First-principles data

Zn2PdO4 in P4_122, No. 91 by r2SCAN meta-GGA => incompressibility 177 GPa
Be2Si2C3 in I-4m2, No. 119 by r2SCAN meta-GGA => incompressibility 220 GPa